According to HSE06-D3(BJ)//r2SCAN+rVV10 with a ωB97M-V cluster correction, the reaction AlCl3(g) → AlCl2* + Cl* (dissociative adsorption) at two bonded surface atoms (bare Si and bare Si) on otherwise hydrogen-terminated Si(110) surface (1.25 nm² cell) (remark: not checked against measurements) has a reaction energy (from the separated reactants to the product) of -2.20 eV.
According to optB88-vdW//rev-vdW-DF2, the reaction CHCHCHO* + O* → CHCHCO* + OH* on Cu(111) (remark: not checked against measurements) has a reaction energy (each species adsorbed separately) of -0.02 eV.
According to rev-vdW-DF2, the loss of one H atom from adsorbed MoO(OH)I$_2$ to the Mo(111) surface, leaving MoO$_2$I$_2$* and H* (remark: this method puts whole depositions too far uphill; a bond is so stretched that an adsorbate may be little more than its pieces) has a reaction energy (each species adsorbed separately) of -0.64 eV.
At the rev-vdW-DF2 level, the RhCl(PF3)2 + Si → Rh(PF3)2 + SiCl reaction with all species adsorbed on Rh(111) (remark: this method puts whole depositions too far uphill) shows a reaction energy (each species adsorbed separately) of -0.12 eV.
According to r2SCAN+rVV10//rev-vdW-DF2, *CH$_3$CH$_2$CH$_2$CH → *CH$_3$CH$_2$CH$_2$C + *H on the Al/Sc-terminated Al$_3$Sc(111) facet (remark: not checked against measurements) has a reaction energy (each species adsorbed separately) of 0.57 eV.
According to rev-vdW-DF2//r2SCAN+rVV10, the reaction SnCl4(g) → SnCl3* + Cl* (dissociative adsorption) at the two atoms of one dimer (bare Ge and bare Ge) on otherwise H-saturated Si(001)(2×1) (2.36 nm² cell) (remark: not checked against measurements) has a reaction energy (from the separated reactants to the product) of -2.45 eV.
According to optB88-vdW//r2SCAN+rVV10, the reaction [CHO2]* + Hf(NMe2)4 → NMe2* + [CHO2]Hf(NMe2)3 (Hf(NMe2)4 = tetrakis(dimethylamido)hafnium) at a full inhibitor layer of HCOOH (bound by HCOOH + OH* → CHO2* + H2O; 4.1 per nm²), less one molecule per cell, on amorphous SiO$_2$ surface with an OH density of 4.1 nm⁻² (1.45 nm² cell) (remark: not checked against measurements; one patch of a glass that a learned potential made; the slab has a lower form) has a reaction energy (from the separated reactants to the adsorbed products) of -1.81 eV and a reaction energy (from the separated reactants to the separated products) of -0.95 eV.
According to RPBE//rev-vdW-DF2, the reaction of adsorbed MoCl$_2$ with adsorbed H to form adsorbed MoCl and adsorbed HCl on the Si-terminated (110) facet of Mo$_3$Si (remark: this method puts whole depositions too far uphill) has a reaction energy (each species adsorbed separately) of 0.68 eV.
According to rev-vdW-DF2//r2SCAN+rVV10, the reaction TiCl4 → TiCl3* + Cl* at a full inhibitor layer of bis(dimethylamino)dimethylsilane (bound by SiMe2(NMe2)2 → SiC6H17N2* + ½ H2; 1.9 per nm²) on bare Ru(0001) (1.57 nm² cell) (remark: not checked against measurements; the inhibitors move aside, over an unknown barrier) has a reaction energy (from the separated reactants to the adsorbed products) of -1.58 eV.
According to r2SCAN+rVV10//rev-vdW-DF2, the reaction CH3CH2CH2CH* → CH3CH2CH2C* + H* on Al-terminated θ-CuAl2(001) (remark: not checked against measurements) has a reaction energy (each species adsorbed separately) of 0.57 eV.
According to r2SCAN+rVV10, the reaction Si-Si + H2O → Si-OH + H-Si of one molecule with one Si-Si bond in amorphous hydrogenated silicon-rich nitride (SiN:H) with 13 atomic percent hydrogen (simulation cell Si$_{52}$N$_{56}$H$_{16}$) (at one 2.37 Å bond picked for a low product, with the attacked Si bonded to 3 N and 1 Si, and the leaving Si to 3 N and 1 Si at angles of 98°, 98° and 117° to the bond) (remark: this method missed its lab check on reaction energies; the glass is a bond-switching model) has a reaction energy (from the free gas and the empty glass, negative if favourable) of -3.05 eV.
At the RPBE//rev-vdW-DF2 level, the reaction iPr-amd* → CH3CH(CH2)NC(CH3)NCH(CH3)CH3* + H* on Al/Co-terminated CoAl(110) (iPr-amd: N,N'-diisopropylacetamidinate) (remark: not checked against measurements) shows a reaction energy (each species adsorbed separately) of -0.55 eV.
At the rev-vdW-DF2 on r2SCAN+rVV10 geometries level, the reaction Si-CH3 + HF → Si-F + CH4 of one molecule with one Si-CH3 bond in Si$_{27}$C$_{18}$O$_{45}$H$_{54}$ supercell representing low-k OSG (SiCOH) with 2 terminal methyls per 3 Si (at one 1.83 Å bond picked as typical, with the attacked Si bonded to 3 O and 1 C, and the leaving C to 3 H and 1 Si at angles of 110°, 110° and 113° to the bond) (remark: the same calculation in r2SCAN+rVV10 missed its lab check on reaction energies; the glass is a bond-switching model) shows a reaction energy (from the free gas and the empty glass, with the by-product removed to the gas, negative if favourable) of -1.40 eV.
At the r2SCAN+rVV10//rev-vdW-DF2 level, CH$_3$CHNCH$_3$* -> CH$_3$CNCH$_3$* + H* on IrSi(011) with Si termination, in the b < a < c setting (remark: not checked against measurements) shows a reaction energy (each species adsorbed separately) of -0.53 eV.
At the optB88-vdW//r2SCAN+rVV10 level, the reaction Ru(tmm)(CO)3 → C7H5O3Ru* + H* (by C-H scission; Ru(tmm)(CO)3 = tricarbonyl(trimethylenemethane)ruthenium) on bare Co(0001) (0.84 nm² cell) (remark: not checked against measurements) shows a reaction energy (from the separated reactants to the adsorbed products) of -2.41 eV.
According to optB88-vdW//rev-vdW-DF2, the reaction Mo(OH)* → MoO* + H* on Mo/N-terminated β-Mo2N(001) (remark: this method puts whole depositions too far uphill) has a reaction energy (each species adsorbed separately) of -0.41 eV.
According to RPBE//rev-vdW-DF2, SiClI* → SiI* + Cl* on the Si-terminated NiSi$_2$(111) surface (remark: not checked against measurements) has a reaction energy (each species adsorbed separately) of -0.27 eV.
At the rev-vdW-DF2 level, C$_2$H$_6$* → C$_2$H$_5$* + H* on the Si-terminated CoSi$_2$(111) surface (remark: not checked against measurements) shows a reaction energy (each species adsorbed separately) of -0.14 eV.
At the optB88-vdW//rev-vdW-DF2 level, SiCl$_2$I* → SiClI* + Cl* on the Si-terminated C54-TiSi$_2$(111) surface (remark: not checked against measurements) shows a reaction energy (each species adsorbed separately) of 0.13 eV.
At the RPBE//r2SCAN+rVV10 level, the etch step (*N)3Si(NH2) + HF(g) → (*N)3SiF + NH3(g) (HF replacing NH2) on amorphous Si$_3$N$_4$ with NH$_2$ and NH surface densities of 4.3 and 4.3 nm⁻² (at the Si that starts bonded to N at 1.73, N at 1.73, N at 1.79 and N at 1.79 Å, whose 1.73 Å bond breaks, 1.16 nm² cell) (remark: not checked against measurements; its edge-sharing tetrahedra may be unusually reactive; one patch of a glass that a learned potential made; one site of one small amorphous model; the surface is metastable, as it has a lower form) shows a reaction energy (from the separated reactants to the separated products) of -1.15 eV, a reaction energy (from the separated reactants to the adsorbed products, before desorption) of -1.23 eV and a desorption energy of the gaseous product of 0.07 eV.
At the optB88-vdW//rev-vdW-DF2 level, the loss of one Cl atom from adsorbed AlHCl$_2$ to the Ni(111) surface, leaving AlHCl* and Cl* (remark: this method puts whole depositions too far uphill) shows a reaction energy (each species adsorbed separately) of -0.15 eV.
At the optB88-vdW//rev-vdW-DF2 level, *SiClF → *SiF + *Cl on the Si/Ti-terminated Ti$_5$Si$_3$(0001) facet (remark: not checked against measurements; the program warned about an electronic state) shows a reaction energy (each species adsorbed separately) of -0.83 eV.
According to r2SCAN+rVV10//rev-vdW-DF2, the splitting of adsorbed (CH3)2NNH2 into adsorbed CH3N(CH3)NH and one hydrogen adatom on the nitrogen-terminated (10-11) plane of epsilon-phase TaN (remark: not checked against measurements) has a reaction energy (each species adsorbed separately) of -1.53 eV.
At the optB88-vdW//rev-vdW-DF2 level, NH$_2$(ads) → NH(ads) + H(ads) on Si-terminated tetragonal MoSi$_2$(112) (remark: not checked against measurements) shows a reaction energy (each species adsorbed separately) of -0.15 eV.